Relaxed structures from a DFT study of O on As's site at the As core of the Lomer edge dislocation in GaAs (F-43m)

They can include metastable forms and reference structures, such as a clean host or a free molecule. Learned potentials proposed many of the starting structures, and made any amorphous part.

The defect in the dipole's cell (As279Ga280O, charge -1), relaxed in r2SCAN:
560
Lattice="19.9079 -20.1493 -2.0116 19.9108 20.1493 1.9971 0 0 16.0337" pbc="T T T"
Ga 19.987 -17.997 -0.011
As 22.075 -16.557 -0.01
As 18.125 -16.49 -0.014
Ga 24.443 -12.273 -0.01
Ga 20.451 -12.245 -0.01
Ga 16.551 -12.148 -0.01
Ga 12.633 -12.003 0.004
As 26.517 -10.867 -0.01
As 18.536 -10.759 -0.009
As 22.46 -10.807 -0.011
As 10.616 -10.696 -0.002
As 14.636 -10.694 -0.006
Ga 8.634 -6.691 -0.004
Ga 12.595 -6.689 -0.006
Ga 16.492 -6.577 -0.008
Ga 20.359 -6.483 -0.011
Ga 24.371 -6.466 -0.013
Ga 28.468 -6.343 -0.004
Ga 32.57 -6.326 0
As 10.614 -5.373 -0.005
As 6.73 -5.236 -0.005
As 14.499 -5.236 -0.006
As 18.345 -5.046 -0.009
As 22.305 -5.033 -0.012
As 26.34 -4.969 -0.011
As 34.672 -4.903 0.025
As 30.517 -4.798 0.016
Ga 9.4 -1.245 -0.005
Ga 11.833 -1.246 -0.005
Ga 5.563 -0.828 -0.002
Ga 15.67 -0.825 -0.007
Ga 1.556 -0.744 -0.001
Ga 19.679 -0.744 -0.007
Ga 23.718 -0.697 -0.004
Ga 37.335 -0.683 -0.01
Ga 27.824 -0.62 0.006
Ga 33.217 -0.604 -0.009
As 31.781 1.357 0.131
As 19.618 -19.394 1.998
Ga 18.319 -15.083 1.997
Ga 22.28 -15.134 1.996
As 20.352 -13.664 1.996
As 24.363 -13.726 1.995
As 16.498 -13.513 1.998
Ga 10.615 -9.351 2
Ga 18.529 -9.368 1.997
Ga 22.456 -9.363 1.994
Ga 26.503 -9.375 1.994
Ga 30.524 -9.373 1.994
Ga 14.624 -9.348 1.998
As 8.608 -8.032 2.001
As 12.621 -8.031 1.999
As 16.574 -7.944 1.998
As 20.466 -7.904 1.996
As 24.459 -7.923 1.994
As 28.509 -7.849 1.996
Ga 10.614 -4.039 2
Ga 6.847 -3.875 2
Ga 14.383 -3.874 1.998
Ga 18.147 -3.633 1.996
Ga 22.109 -3.602 1.992
Ga 26.197 -3.513 1.992
Ga 34.786 -3.408 2.037
Ga 30.474 -3.262 2.021
As 8.791 -2.52 1.999
As 12.438 -2.522 2
As 5.128 -2.22 2.003
As 16.099 -2.218 1.998
As 20.027 -2.151 1.998
As 24.024 -2.12 1.999
As 37.014 -2.1 1.995
As 28.148 -1.992 2.03
Ga 8.196 1.912 2.001
Ga 13.041 1.914 1.997
Ga 4.079 2.101 2.002
Ga 17.161 2.104 1.995
Ga 21.167 2.152 1.993
Ga 25.1 2.212 2.002
Ga 35.988 2.243 1.982
As 10.618 3.119 1.999
As 6.26 3.475 2.001
As 14.978 3.477 1.998
As 19.075 3.593 1.996
As 23.042 3.643 1.994
As 26.799 3.88 2.009
As 34.288 3.904 2.017
Ga 8.607 7.737 2.001
Ga 12.631 7.74 2
Ga 16.7 7.882 1.999
Ga 20.692 7.906 1.996
Ga 24.598 7.988 1.995
Ga 28.515 8.139 1.996
As 10.618 9.268 2.001
As 14.624 9.29 2.001
As 18.68 9.351 1.999
As 22.613 9.386 1.995
As 26.509 9.448 1.992
Ga 24.649 13.569 1.993
Ga 16.742 13.727 2.015
Ga 20.775 13.671 1.996
As 18.829 15.128 1.997
As 22.794 15.102 1.995
As 32.801 -1.84 2.085
As 30.541 4.13 2.096
Ga 28.78 2.527 2.167
Ga 32.319 2.555 2.308
Ga 19.986 -17.996 4.006
As 22.074 -16.557 4.001
As 18.124 -16.489 4.007
Ga 24.442 -12.272 4
Ga 20.451 -12.245 4.003
Ga 16.551 -12.148 4.006
Ga 12.633 -12.003 3.995
As 26.516 -10.867 3.999
As 18.536 -10.758 4.004
As 22.46 -10.806 4
As 10.616 -10.696 4.002
As 14.636 -10.694 4.003
Ga 8.634 -6.69 4.006
Ga 12.595 -6.688 4.003
Ga 16.491 -6.577 4.004
Ga 20.359 -6.481 4.001
Ga 24.369 -6.464 3.999
Ga 28.461 -6.343 3.998
Ga 32.565 -6.328 3.997
As 10.613 -5.372 4.005
As 6.73 -5.236 4.006
As 14.498 -5.235 4.004
As 18.344 -5.045 4.002
As 22.303 -5.03 4
As 26.335 -4.967 3.998
As 34.68 -4.926 3.996
As 30.509 -4.801 3.997
Ga 9.4 -1.248 4.005
Ga 11.83 -1.248 4.005
Ga 5.574 -0.828 4.007
Ga 15.654 -0.826 4.002
Ga 1.585 -0.744 4.008
Ga 19.642 -0.744 4.001
Ga 23.629 -0.705 4
Ga 37.42 -0.702 3.995
Ga 27.69 -0.494 3.998
Ga 33.298 -0.195 3.996
As 7.764 0.53 4.006
As 13.465 0.531 4.003
As 3.71 0.698 4.008
As 17.519 0.699 4.001
As 21.517 0.749 4
As 25.478 0.808 3.999
As 35.612 0.867 3.995
As 29.436 1.099 3.999
O 32.511 1.586 3.997
Ga 10.619 4.647 4.004
Ga 6.418 4.92 4.006
Ga 14.821 4.921 4.003
Ga 18.869 5.017 4.001
Ga 22.835 5.055 4
Ga 26.673 5.266 3.997
Ga 34.408 5.299 3.997
Ga 30.52 5.556 3.997
As 8.589 6.23 4.005
As 12.648 6.232 4.004
As 16.782 6.426 4.003
As 20.799 6.484 4.001
As 24.666 6.613 3.999
As 28.508 6.811 3.998
As 32.542 6.807 3.997
Ga 14.632 10.785 4.005
Ga 18.677 10.799 4.003
Ga 22.613 10.78 4
Ga 26.521 10.792 3.999
As 16.669 12.248 4.007
As 20.674 12.248 4.001
As 24.571 12.2 3.999
As 12.624 12.311 4.008
Ga 22.99 16.516 4
Ga 19.019 16.556 3.999
As 21.108 18.001 4.002
Ga 32.316 2.554 5.686
Ga 28.776 2.529 5.828
As 32.803 -1.84 5.906
As 30.539 4.13 5.898
As 19.575 -19.399 6.005
Ga 18.314 -15.087 6.013
Ga 22.275 -15.135 6.007
As 20.346 -13.665 6.008
As 24.36 -13.727 6.004
As 16.474 -13.541 5.998
Ga 10.616 -9.355 6.006
Ga 14.622 -9.351 6.008
Ga 18.528 -9.368 6.01
Ga 22.455 -9.363 6.006
Ga 26.503 -9.375 6.003
Ga 30.524 -9.372 6
As 8.609 -8.034 6.01
As 12.62 -8.032 6.008
As 16.571 -7.947 6.009
As 20.465 -7.904 6.007
As 24.458 -7.923 6.005
As 28.509 -7.849 6
Ga 10.614 -4.04 6.01
Ga 6.848 -3.876 6.012
Ga 14.382 -3.875 6.01
Ga 18.146 -3.634 6.008
Ga 22.109 -3.602 6.009
Ga 26.197 -3.513 6.005
Ga 34.787 -3.408 5.956
Ga 30.476 -3.262 5.973
As 8.791 -2.52 6.01
As 12.438 -2.522 6.01
As 5.129 -2.22 6.012
As 16.098 -2.219 6.006
As 20.027 -2.151 6.005
As 24.024 -2.12 6.001
As 37.014 -2.1 5.994
As 28.149 -1.993 5.965
Ga 8.195 1.913 6.011
Ga 13.04 1.915 6.008
Ga 4.078 2.102 6.014
Ga 17.161 2.104 6.007
Ga 21.167 2.152 6.007
Ga 25.1 2.212 5.996
Ga 35.988 2.243 6.007
As 10.618 3.119 6.01
As 6.259 3.475 6.011
As 14.978 3.476 6.008
As 19.075 3.593 6.007
As 23.042 3.643 6.006
As 26.797 3.883 5.986
As 34.285 3.903 5.975
Ga 8.606 7.737 6.01
Ga 12.63 7.739 6.009
Ga 16.7 7.882 6.007
Ga 20.693 7.906 6.006
Ga 24.598 7.988 6.003
Ga 28.515 8.139 6
As 10.617 9.267 6.009
As 14.624 9.289 6.008
As 18.68 9.351 6.007
As 22.613 9.386 6.005
As 26.509 9.448 6.006
Ga 24.649 13.569 6.004
Ga 16.751 13.717 6.007
Ga 20.775 13.672 6.006
As 18.83 15.129 6.006
As 22.794 15.102 6.005
As 31.776 1.353 7.862
Ga 30.562 5.455 7.916
Ga 19.963 -18 8.01
As 22.058 -16.561 8.009
As 18.085 -16.512 8.009
Ga 24.44 -12.273 8.009
Ga 16.538 -12.165 8.005
Ga 20.446 -12.247 8.013
Ga 12.621 -12.022 7.997
As 26.515 -10.868 8.007
As 18.524 -10.769 8.009
As 22.456 -10.808 8.01
As 10.615 -10.705 8.006
As 14.625 -10.709 8.005
Ga 8.635 -6.694 8.016
Ga 12.593 -6.693 8.015
Ga 16.489 -6.58 8.015
Ga 20.358 -6.483 8.013
Ga 24.37 -6.465 8.011
Ga 28.468 -6.343 7.999
Ga 32.571 -6.326 7.993
As 10.614 -5.374 8.015
As 6.732 -5.239 8.016
As 14.497 -5.238 8.014
As 18.343 -5.048 8.012
As 22.304 -5.033 8.012
As 26.34 -4.969 8.007
As 34.673 -4.903 7.967
As 30.518 -4.797 7.978
Ga 9.4 -1.244 8.013
Ga 11.833 -1.244 8.013
Ga 5.563 -0.827 8.016
Ga 15.67 -0.824 8.011
Ga 1.555 -0.743 8.016
Ga 19.68 -0.743 8.009
Ga 23.719 -0.697 8.003
Ga 37.335 -0.683 7.999
Ga 27.823 -0.621 7.989
Ga 33.219 -0.604 8
As 7.758 0.53 8.015
As 13.474 0.531 8.011
As 3.692 0.696 8.016
As 17.542 0.697 8.009
As 21.571 0.746 8.008
As 25.611 0.817 8
As 35.447 0.831 7.992
As 29.288 1.34 7.951
Ga 10.619 4.647 8.014
Ga 6.415 4.92 8.016
Ga 14.823 4.921 8.012
Ga 18.873 5.016 8.011
Ga 22.841 5.053 8.009
Ga 26.693 5.258 7.982
Ga 34.368 5.272 7.985
As 8.588 6.23 8.014
As 12.649 6.232 8.013
As 16.786 6.426 8.012
As 20.805 6.482 8.011
As 24.68 6.604 8.001
As 28.558 6.759 7.972
As 32.527 6.794 7.983
Ga 14.632 10.785 8.01
Ga 18.678 10.799 8.011
Ga 22.613 10.779 8.009
Ga 26.521 10.792 8.01
As 16.67 12.248 8.008
As 20.675 12.247 8.01
As 24.571 12.199 8.01
As 12.624 12.311 8.009
Ga 22.991 16.514 8.012
Ga 19.02 16.556 8.013
As 21.109 18 8.009
Ga 32.26 2.66 9.936
As 19.567 -19.402 10.014
Ga 18.299 -15.1 10.014
Ga 22.269 -15.137 10.013
As 20.335 -13.674 10.013
As 24.356 -13.729 10.012
As 16.471 -13.538 10.015
Ga 10.614 -9.368 10.017
Ga 14.614 -9.367 10.016
Ga 18.521 -9.377 10.015
Ga 22.454 -9.363 10.013
Ga 26.505 -9.374 10.009
Ga 30.526 -9.371 10.007
As 8.611 -8.042 10.018
As 12.617 -8.041 10.016
As 16.564 -7.957 10.016
As 20.459 -7.91 10.015
As 24.459 -7.924 10.013
As 28.512 -7.848 10.005
Ga 10.616 -4.038 10.017
Ga 6.848 -3.874 10.018
Ga 14.385 -3.873 10.016
Ga 18.154 -3.631 10.014
Ga 22.124 -3.595 10.012
Ga 26.215 -3.511 10.009
Ga 34.823 -3.494 10.003
Ga 30.511 -3.339 10.005
As 8.793 -2.518 10.017
As 12.439 -2.52 10.018
As 5.128 -2.22 10.019
As 16.104 -2.218 10.014
As 20.039 -2.15 10.013
As 24.048 -2.115 10.01
As 36.998 -2.106 10.003
As 28.213 -2.014 10.007
As 32.821 -2.004 10.006
Ga 8.19 1.913 10.019
Ga 13.047 1.914 10.016
Ga 4.066 2.1 10.021
Ga 17.172 2.102 10.014
Ga 21.185 2.147 10.012
Ga 25.127 2.196 10.006
Ga 35.936 2.201 10.001
Ga 28.808 2.645 9.979
As 10.618 3.118 10.018
As 6.251 3.474 10.019
As 14.986 3.475 10.016
As 19.089 3.59 10.015
As 23.064 3.635 10.012
As 26.783 3.906 10.003
As 34.283 3.916 9.999
As 30.53 4.255 9.988
Ga 8.605 7.738 10.018
Ga 12.632 7.74 10.016
Ga 16.702 7.882 10.015
Ga 20.697 7.905 10.014
Ga 24.606 7.98 10.006
Ga 28.535 8.103 9.984
As 10.618 9.268 10.016
As 14.626 9.29 10.015
As 18.683 9.35 10.014
As 22.62 9.381 10.011
As 26.529 9.424 10.001
Ga 24.652 13.564 10.017
Ga 16.743 13.727 10
Ga 20.776 13.67 10.016
As 18.83 15.127 10.016
As 22.797 15.099 10.016
Ga 19.963 -18 12.017
As 22.058 -16.561 12.016
As 18.085 -16.512 12.018
Ga 24.441 -12.272 12.015
Ga 16.538 -12.166 12.024
Ga 20.446 -12.249 12.014
Ga 12.621 -12.023 12.035
As 26.517 -10.865 12.014
As 18.524 -10.771 12.019
As 22.456 -10.81 12.014
As 10.615 -10.705 12.027
As 14.625 -10.709 12.026
Ga 8.636 -6.694 12.021
Ga 12.594 -6.692 12.018
Ga 16.491 -6.579 12.016
Ga 20.362 -6.48 12.015
Ga 24.375 -6.461 12.015
Ga 28.467 -6.357 12.014
Ga 32.578 -6.35 12.013
As 10.614 -5.374 12.02
As 6.732 -5.238 12.021
As 14.498 -5.237 12.019
As 18.346 -5.047 12.016
As 22.309 -5.028 12.016
As 26.349 -4.965 12.015
As 34.692 -4.949 12.013
As 30.521 -4.832 12.013
Ga 9.4 -1.243 12.021
Ga 11.834 -1.244 12.021
Ga 5.56 -0.826 12.023
Ga 15.673 -0.824 12.019
Ga 1.55 -0.743 12.025
Ga 19.686 -0.743 12.018
Ga 23.724 -0.699 12.017
Ga 37.329 -0.692 12.012
Ga 27.821 -0.618 12.015
Ga 33.226 -0.607 12.013
As 7.756 0.529 12.023
As 13.477 0.53 12.02
As 3.688 0.695 12.025
As 17.547 0.696 12.018
As 21.578 0.745 12.017
As 25.617 0.815 12.017
As 35.438 0.823 12.011
As 29.297 1.338 12.014
As 31.781 1.36 12.014
Ga 10.619 4.648 12.021
Ga 6.413 4.919 12.023
Ga 14.826 4.922 12.02
Ga 18.877 5.015 12.018
Ga 22.846 5.049 12.018
Ga 26.689 5.27 12.015
Ga 34.367 5.279 12.012
Ga 30.536 5.534 12.014
As 8.587 6.23 12.022
As 12.65 6.232 12.021
As 16.788 6.426 12.02
As 20.808 6.481 12.019
As 24.676 6.609 12.016
As 28.528 6.8 12.015
As 32.534 6.812 12.013
Ga 14.635 10.787 12.016
Ga 18.677 10.803 12.014
Ga 22.619 10.774 12.017
Ga 26.537 10.765 12.016
As 20.68 12.245 12.019
As 24.586 12.182 12.016
As 12.627 12.312 12.011
As 16.669 12.255 12.008
Ga 22.988 16.517 12.018
Ga 19.015 16.562 12.018
As 21.104 18 12.017
As 19.576 -19.4 14.022
Ga 18.314 -15.088 14.015
Ga 22.275 -15.135 14.019
As 20.346 -13.666 14.018
As 24.361 -13.727 14.019
As 16.474 -13.541 14.032
Ga 10.616 -9.355 14.028
Ga 14.622 -9.351 14.022
Ga 18.528 -9.37 14.018
Ga 22.456 -9.364 14.018
Ga 26.506 -9.374 14.02
Ga 30.526 -9.372 14.021
As 8.609 -8.034 14.026
As 12.62 -8.032 14.024
As 16.572 -7.947 14.021
As 20.465 -7.906 14.018
As 24.46 -7.924 14.017
As 28.513 -7.848 14.024
Ga 10.616 -4.04 14.024
Ga 6.848 -3.875 14.024
Ga 14.385 -3.874 14.023
Ga 18.154 -3.632 14.02
Ga 22.123 -3.597 14.021
Ga 26.214 -3.512 14.021
Ga 34.823 -3.494 14.023
Ga 30.511 -3.341 14.022
As 8.793 -2.52 14.024
As 12.439 -2.521 14.025
As 5.127 -2.221 14.027
As 16.104 -2.219 14.022
As 20.038 -2.151 14.022
As 24.047 -2.116 14.023
As 36.999 -2.106 14.02
As 28.213 -2.015 14.023
As 32.82 -2.004 14.019
Ga 8.19 1.912 14.027
Ga 13.047 1.914 14.024
Ga 4.066 2.1 14.028
Ga 17.172 2.102 14.022
Ga 21.185 2.147 14.022
Ga 25.127 2.195 14.028
Ga 35.935 2.202 14.022
As 10.618 3.118 14.025
As 6.252 3.474 14.027
As 14.985 3.476 14.024
As 19.088 3.59 14.022
As 23.064 3.635 14.023
As 26.784 3.905 14.027
As 34.284 3.917 14.026
As 30.531 4.254 14.04
Ga 8.607 7.739 14.025
Ga 12.633 7.743 14.024
Ga 16.702 7.885 14.023
Ga 20.693 7.909 14.021
Ga 24.606 7.98 14.026
Ga 28.534 8.102 14.046
As 10.619 9.271 14.025
As 14.626 9.295 14.024
As 18.679 9.358 14.022
As 22.62 9.381 14.022
As 26.528 9.424 14.03
Ga 24.653 13.565 14.015
Ga 16.758 13.703 14.024
Ga 20.776 13.673 14.021
As 18.83 15.129 14.022
As 22.798 15.099 14.019
Ga 28.809 2.644 14.05
Ga 32.262 2.661 14.089
As 7.758 0.529 16.031
As 13.474 0.53 16.028
As 3.693 0.695 16.033
As 17.541 0.697 16.026
As 21.57 0.746 16.026
As 25.61 0.815 16.033
As 35.446 0.831 16.03
Ga 10.62 4.648 16.028
Ga 6.416 4.92 16.03
Ga 14.823 4.923 16.027
Ga 18.872 5.017 16.025
Ga 22.84 5.054 16.025
Ga 26.694 5.257 16.048
Ga 34.369 5.272 16.041
As 8.589 6.231 16.029
As 12.649 6.234 16.028
As 16.785 6.428 16.026
As 20.803 6.485 16.024
As 24.68 6.603 16.031
As 32.528 6.794 16.044
Ga 14.634 10.787 16.032
Ga 18.675 10.803 16.032
Ga 22.613 10.779 16.024
Ga 26.521 10.792 16.022
As 20.675 12.248 16.025
As 24.571 12.199 16.021
As 12.627 12.312 16.038
As 16.667 12.256 16.039
Ga 22.989 16.515 16.024
Ga 19.015 16.561 16.027
As 21.105 17.999 16.025
As 29.293 1.336 16.077
Ga 30.563 5.455 16.111
As 28.558 6.759 16.058
